[PET-OMat-S (machine-learned potential)] orthorhombic Ni2CaO4 [Cmcm, no. 63]: energy relative to the I41/a structure = -20.90 meV/atom
[DFT (PBE)] orthorhombic ZrHfO4 [Cmmm, no. 65] (remark: doubtful: it includes the strain energy of another functional's geometry): energy relative to the I41/a structure = -9.55 meV/atom